Computed values

When TaCrN2 (P3m1) (no spin) is calculated with LDA, the density of electronic states g(E) within roughly 0.4 eV on either side of the Fermi level is 0.640 states/eV per atom.